compound; symmetry; case; theory; remark; ν at 50% cumulative κ_L [THz]; phonon MFP Λ at κ_cum/κ_L = 50% [nm]
3C-SiC; F-43m; Fe on C's site, charge +2, 2 unpaired electrons, Fe relaxed off the site, like an interstitial beside a vacancy, no free-carrier scattering, 1e20 defects/cm³, 300 K, relaxation-time approximation; PBEsol (partly with r2SCAN force constants) + T-matrix and Boltzmann transport; "the same calculation in r2SCAN missed its lab check on dopants that give free carriers; the defect's scattering is probably a little low; leaves out scattering by the defect's spin or reorientation; may not be converged in the phonon mesh; from a small supercell, whose images affect the defect strongly; rough, as it relaxed to another structure than r2SCAN's; that move may be an artifact of one k-point; rough, as its distortion may be an artifact of one k-point; sensitive to a small gap between the defect's levels"; 1.8; 2900